Task: estimate the PBEsol result for RbNbO3 perovskite (stress-free, space group Amm2, pseudocubic axes a ≤ b ≤ c) (remark: not checked against measurements; the perovskite cell is probably only metastable; one mode may be slightly unstable).
Answer: average cation–anion–cation bond angle between linked octahedra 170.5 deg and maximum lattice angle deviation from 90° 0.3 deg